Simulation summary

| crystal | system | theory | shortest bond length Co-Co [Å] | longest bond length Co-Co [Å] | bond length Co-F (to the adsorbate) [Å] |
|---|---|---|---|---|---|
| bare Co(0001) surface | surface Co atom (bonded to 9 Co, and to F of the adsorbate; 0.2 Å above the adsorbate-free surface's top heavy atom; one of 2 alike) beside intact adsorbed HfF4, adsorbed at an areal density of 1.19/nm² | r²SCAN+rVV10 | 2.45 | 2.52 | 2.09 |